Calculated properties

Q: What does HSE06 give for BaSiF₆ (barium fluosilicate) (space group No. 166)?
A: The computed smallest direct gap is 10.17 eV and the bandgap calculated with spin–orbit coupling (SOC) is 10.17 eV.

Task: estimate the r²SCAN+rVV10 result for Cs₂Zn₃SiAs₄ (space group No. 21).
Answer: computed smallest direct gap 0.39 eV

Task: estimate the HSE06 result for RbCuCrF₆ (space group No. 5).
Answer: computed smallest direct gap 4.19 eV

Q: What does HSE06 give for NbN (niobium(III) nitride) (space group No. 109)?
A: The computed smallest direct gap is 1.20 eV and the bandgap calculated with spin–orbit coupling (SOC) is 0.81 eV.
As measured, NbN (phase not stated) has a band gap of 0 eV (a metal, no gap).

Task: estimate the HSE06 result for SnW₂O₈ (space group No. 13).
Answer: computed smallest direct gap 4.36 eV, bandgap calculated with spin–orbit coupling (SOC) 4.29 eV and computed min. direct gap (incl. SOC) 4.36 eV

Task: estimate the HSE06 result for KTl₂Sc₃F₁₂ (space group No. 166).
Answer: computed smallest direct gap 6.79 eV, bandgap calculated with spin–orbit coupling (SOC) 6.36 eV and computed min. direct gap (incl. SOC) 6.40 eV

Task: estimate the HSE06 result for HgRh₂S₄ (space group No. 227).
Answer: computed smallest direct gap 1.82 eV, bandgap calculated with spin–orbit coupling (SOC) 1.70 eV and computed min. direct gap (incl. SOC) 1.77 eV

Task: estimate the HSE06 result for Ag2Sc2TiS6 (space group P-31m).
Answer: computed smallest direct gap 1.68 eV and bandgap calculated with spin–orbit coupling (SOC) 1.24 eV

Task: estimate the HSE06 result for FrRbBr₂ (space group No. 166).
Answer: computed smallest direct gap 5.22 eV, bandgap calculated with spin–orbit coupling (SOC) 5.01 eV and computed min. direct gap (incl. SOC) 5.01 eV

Task: estimate the HSE06 result for CsGd₂CuTeS₃ (space group No. 63).
Answer: computed smallest direct gap 2.32 eV and bandgap calculated with spin–orbit coupling (SOC) 2.10 eV

Task: estimate the HSE06 result for Li₄Ba₂SrAs₄ (space group No. 71).
Answer: computed smallest direct gap 0.83 eV and bandgap calculated with spin–orbit coupling (SOC) 0.55 eV

Q: What does HSE06 give for Ca₂VN₃ (space group No. 36)?
A: The computed smallest direct gap is 3.07 eV and the bandgap calculated with spin–orbit coupling (SOC) is 2.94 eV.

Q: What does HSE06 give for CaRhF₆ (space group No. 12)?
A: The computed smallest direct gap is 2.33 eV.

Q: What does HSE06 give for BiTa₇O₁₉ (space group No. 182)?
A: The computed smallest direct gap is 4.41 eV, the bandgap calculated with spin–orbit coupling (SOC) is 4.01 eV and the computed min. direct gap (incl. SOC) is 4.01 eV.

Q: What does GW (G0W0@HSE06) give for NbMoO4 (space group Cmmm)?
A: The computed smallest direct gap is 1.25 eV, the bandgap calculated with spin–orbit coupling (SOC) is 1.05 eV, the quasiparticle weight at the valence band maximum is 0.75 and the Z_CBM is 0.77.

Q: What does HSE06 give for Ca(OH)2 (space group P-3m1)?
A: The computed smallest direct gap is 6.13 eV and the bandgap calculated with spin–orbit coupling (SOC) is 6.12 eV.

Q: What does HSE06 give for HgC₃NH₄Br₂ (space group No. 2)?
A: The computed smallest direct gap is 3.78 eV, the bandgap calculated with spin–orbit coupling (SOC) is 3.66 eV and the computed min. direct gap (incl. SOC) is 3.73 eV.

Q: What does HSE06 give for BaMgZnS₃ (space group No. 63)?
A: The computed smallest direct gap is 3.40 eV and the bandgap calculated with spin–orbit coupling (SOC) is 3.15 eV.

Q: What does HSE06 give for KUH2Br8 (space group P-1)?
A: The computed smallest direct gap is 2.95 eV.

Task: estimate the HSE06 result for LiC₅H₃O₄N₂·H₂O (space group No. 1).
Answer: computed smallest direct gap 4.16 eV and bandgap calculated with spin–orbit coupling (SOC) 4.12 eV

Q: What does HSE06 give for BaV₂MoO₈ (space group No. 12)?
A: The computed smallest direct gap is 1.48 eV.

Q: What does HSE06 give for FrRuF6 (space group R-3m)?
A: The computed smallest direct gap is 3.93 eV.

Task: estimate the HSE06 result for NpBrCl₂ (space group No. 9).
Answer: computed smallest direct gap 3.29 eV

Task: estimate the HSE06 result for C₆H₆AgLiN₄ (space group No. 14).
Answer: computed smallest direct gap 4.56 eV and bandgap calculated with spin–orbit coupling (SOC) 4.52 eV